Computed values

SrCaLa2Ag2Te6 [Pm]
functional: DFT (r2SCAN)
mh* (harmonic average over directions): 0.471 m0
modulus of rigidity (Hill average): 19.58 GPa
modulus of elasticity (Hill average): 50.15 GPa
E_mix (ref. CaLaAgTe3 and SrLaAgTe3, both P21/m): 2.695 meV/atom
Hill-averaged Poisson ratio: 0.280
aggregate compressional wave velocity VP: 3.319 km s⁻¹

As4Se3SBr4 [Cm]
functional: BEEF-vdW
mh* (harmonic average over directions): 1.408 m0
E_mix (ref. AsSBr and AsSeBr, both P21/m): 1.308 meV/atom

RbAuS2 [P4/mbm]
functional: DFT (PBEsol)
remark: doubtful
mh* (harmonic average over directions): 7.174 m0

AgAu3Hg4Se4 [P-1]
functional: DFT (r2SCAN)
remark: doubtful: it relaxed to a cell whose proportions differ from the given one's by over 8%
mh* (harmonic average over directions): 0.375 m0

Ga5Sb2AsSe3 [Pmm2]
functional: DFT (r2SCAN)
mh* (harmonic average over directions): 0.228 m0
modulus of rigidity (Hill average): 23.91 GPa
modulus of elasticity (Hill average): 59.88 GPa
E_mix (ref. Ga5As3Se3 and Ga5Sb3Se3, both Pmm2): 10.55 meV/atom
Hill-averaged Poisson ratio: 0.252
aggregate compressional wave velocity VP: 3.771 km s⁻¹

WMo2S6 [Cm], 2D slab, N = 4 layers
functional: DFT (LDA)
mh* (harmonic average over directions): 0.824 m0

Bi3Sb5O14 [P1]
functional: TPSS
mh* (harmonic average over directions): 2.266 m0

LiSnBr3 [Cmc21], 2D slab, 1-layer
functional: r2SCAN+rVV10
mh* (harmonic average over directions): 1.158 m0

MgZn3Se3Te [R3m]
functional: DFT (r2SCAN)
mh* (harmonic average over directions): 0.313 m0

LuScS2Br2 [Pmm2]
functional: optB88-vdW
mh* (harmonic average over directions): 0.565 m0

Ba3SrCa4Bi4S2 [Amm2]
functional: DFT (PBEsol)
remark: doubtful
mh* (harmonic average over directions): 0.365 m0

FrTlCl3 [Fm-3m]
functional: DFT (PBEsol)
mh* (harmonic average over directions): 0.582 m0
modulus of rigidity (Hill average): 7.19 GPa
modulus of elasticity (Hill average): 19.31 GPa
C11: 41.91 GPa
C12: 9.69 GPa

LuAlHF5 [I4mm]
functional: DFT (PBEsol)
mh* (harmonic average over directions): 6.005 m0
maximum phonon frequency at Γ (simulation cell): 1820 cm⁻¹

Be2Zn2TeS3 [Cm]
functional: BEEF-vdW
remark: doubtful
mh* (harmonic average over directions): 0.394 m0

Co3RhAs4P4 [P1]
functional: optPBE-vdW
remark: doubtful
mh* (harmonic average over directions): 0.636 m0

Mg2VI6 [C2/m]
functional: r2SCAN+rVV10
mh* (harmonic average over directions): 2.820 m0
largest local magnetic moment (spin contribution): 2.789 μ_B

NaSe [P63/mmc]
functional: mTASK
remark: doubtful
mh* (harmonic average over directions): 1.005 m0

Nb2Mo2O11 [R-3m]
functional: DFT (PBEsol)
remark: doubtful
mh* (harmonic average over directions): 2.183 m0

PtSnS [Pca21]
functional: r2SCAN+SOC
remark: doubtful
mh* (harmonic average over directions): 0.507 m0

Cd2ZnTe3 [C2]
functional: r2SCAN+D4
mh* (harmonic average over directions): 0.236 m0

NbOBr2 [P-1], 2D slab, N = 2 layers
functional: DFT (r2SCAN)
remark: doubtful
mh* (harmonic average over directions): 5.411 m0

Ta3TeI7 [P63mc]
functional: r2SCAN+D3(BJ)
remark: doubtful
mh* (harmonic average over directions): 3.616 m0

GaAl4N5 [I4/m]
functional: DFT (PBEsol)
remark: doubtful
mh* (harmonic average over directions): 0.583 m0

NaLiCuAs [Ama2]
functional: HSEsol
mh* (harmonic average over directions): 0.429 m0

CsYSnCl6 [P312]
functional: hybrid DFT (HSE06)
remark: doubtful
mh* (harmonic average over directions): 6.385 m0

Na2LaSbTeS3 [Pm]
functional: DFT (PBEsol)
mh* (harmonic average over directions): 0.614 m0
modulus of rigidity (Hill average): 20.67 GPa
modulus of elasticity (Hill average): 52.53 GPa
maximum phonon frequency at Γ (simulation cell): 248.3 cm⁻¹
Hill-averaged Poisson ratio: 0.270
aggregate compressional wave velocity VP: 3.912 km s⁻¹

WMoTe4 [Cmm2], 2D slab, 1-layer
functional: rev-vdW-DF2
mh* (harmonic average over directions): 0.518 m0

Cd3MgS3Se [Pmm2]
functional: DFT (r2SCAN)
mh* (harmonic average over directions): 0.447 m0

Nb3VO10 [Pm]
functional: r2SCAN+D3(BJ)
remark: doubtful
mh* (harmonic average over directions): 2.997 m0

GeBi2S4 [R-3m]
functional: DFT (r2SCAN)
remark: doubtful
mh* (harmonic average over directions): 0.431 m0

HfZr2TiS8 [Pm], sheet, 1 layer
functional: r2SCAN+D3(BJ)
mh* (harmonic average over directions): 0.253 m0

InGa3P2As2 [Cm]
functional: DFT (PBEsol)
mh* (harmonic average over directions): 0.152 m0
E_mix (ref. In2PAs and Ga2PAs, both Pmc21): 22.25 meV/atom